DFT results

Q: What does DFT-PBEsol give for the (110) surface of TiAl in Pmmm (7.1 Å film)?
A: The density of states within about 0.2 eV of the Fermi energy is 1.110 states/eV per atom.

Q: What does DFT-PBEsol give for As2BaCr2(101) surface in I4/mmm (film thickness 11.8 Å) (remark: not the ground state)?
A: The density of states within about 0.2 eV of the Fermi energy is 0.707 states/eV per atom, the spin polarization near EF is -13.47 % and the highest spin moment of any atom is 3.095 μB.

Q: What does DFT-PBEsol give for the (110) surface of WCu in P4/mmm (3.7 Å film)?
A: The density of states within about 0.2 eV of the Fermi energy is 0.586 states/eV per atom.

Q: What does PBE+rVV10L give for a two-dimensional crystal of S4TaW in C2/m (2 ML)?
A: The density of states within about 0.2 eV of the Fermi energy is 0.440 states/eV per atom.

Q: What does DFT-PBE give for Cu2NiPt(110) surface in Pmm2 (film thickness 4.2 Å)?
A: The density of states within about 0.2 eV of the Fermi energy is 1.363 states/eV per atom.

Task: estimate the DFT-PBEsol result for AgTi3 in P63/mmc.
Answer: density of states within about 0.2 eV of the Fermi energy 1.614 states/eV per atom

Q: What does r2SCAN+D3(BJ) give for GaAl2 in C2/m?
A: The density of states within about 0.2 eV of the Fermi energy is 0.364 states/eV per atom.

Task: estimate the PW91 result for AlCoCuTi(110) surface in P4mm (film thickness 9.9 Å).
Answer: density of states within about 0.2 eV of the Fermi energy 0.778 states/eV per atom

Task: estimate the PBE+D3 result for the (010) surface of Zn2Al3 in Immm (7.1 Å film).
Answer: density of states within about 0.2 eV of the Fermi energy 0.468 states/eV per atom

Q: What does vdW-DF-cx give for Bi2GaIn(001) surface in P-4m2 (film thickness 9.6 Å) (remark: doubtful)?
A: The density of states within about 0.2 eV of the Fermi energy is 0.332 states/eV per atom.

Q: What does DFT-PBE give for L21 AlMn2V(110) surface (film thickness 6.1 Å) (remark: doubtful)?
A: The density of states within about 0.2 eV of the Fermi energy is 0.957 states/eV per atom, the spin polarization near EF is -20.42 % and the highest spin moment of any atom is 2.430 μB.

Q: What does PBE+D3 give for B2 AuMg?
A: The density of states within about 0.2 eV of the Fermi energy is 0.254 states/eV per atom and the average Fermi velocity is 14.05 10⁵ m/s.

Q: What does DFT-PBEsol give for alpha-Ga?
A: The density of states within about 0.2 eV of the Fermi energy is 0.206 states/eV per atom.

Task: estimate the DFT-PBE result for Al2CoIr in P4/mmm.
Answer: density of states within about 0.2 eV of the Fermi energy 0.250 states/eV per atom, average Fermi velocity 4.944 10⁵ m/s, spin polarization near EF 32.32 % and highest spin moment of any atom 0.349 μB

Q: What does SCAN give for a two-dimensional crystal of NbSe2 in P63/mmc (1 monolayer)?
A: The density of states within about 0.2 eV of the Fermi energy is 0.855 states/eV per atom.

Task: estimate the PW91 result for CNTi2 in P4/mmm.
Answer: density of states within about 0.2 eV of the Fermi energy 0.319 states/eV per atom and average Fermi velocity 5.950 10⁵ m/s

Task: estimate the optB88-vdW result for the (11-20) surface of BaAg2Ga in R-3m (6.9 Å film).
Answer: density of states within about 0.2 eV of the Fermi energy 0.583 states/eV per atom

Q: What does DFT-PBE give for 4H-Ag(0001) surface (film thickness 16.9 Å)?
A: The density of states within about 0.2 eV of the Fermi energy is 0.296 states/eV per atom.

Q: What does DFT-PBE give for AlRu2Ti(110) surface in P4/mmm (film thickness 10.7 Å)?
A: The density of states within about 0.2 eV of the Fermi energy is 0.672 states/eV per atom.

Q: What does RPBE give for CoNiRu(001) surface in P21/m (film thickness 12.3 Å)?
A: The density of states within about 0.2 eV of the Fermi energy is 1.615 states/eV per atom, the spin polarization near EF is -22.75 % and the highest spin moment of any atom is 1.636 μB.

Q: What does DFT-PBEsol give for NbO4Ti(100) surface in I-4m2 (film thickness 5.9 Å)?
A: The density of states within about 0.2 eV of the Fermi energy is 0.377 states/eV per atom, the spin polarization near EF is 7.91 % and the highest spin moment of any atom is 0.062 μB.

Q: What does DFT-PBE give for Co2Ir in P-3m1?
A: The density of states within about 0.2 eV of the Fermi energy is 1.332 states/eV per atom, the average Fermi velocity is 3.072 10⁵ m/s, the spin polarization near EF is -25.71 %, the Hill shear modulus is 128.9 GPa, the aggregate Young's modulus Y (VRH) is 327.3 GPa and the single-crystal elastic constant C11 is 472.1 GPa.

Q: What does PBEsol+D3(BJ) give for AuZn(10-10) surface in P63/mmc (film thickness 10.5 Å)?
A: The density of states within about 0.2 eV of the Fermi energy is 0.200 states/eV per atom.

Q: What does PBE+D3 give for AlCd(10-10) surface in R-3m (film thickness 5.1 Å) (remark: doubtful)?
A: The density of states within about 0.2 eV of the Fermi energy is 0.269 states/eV per atom.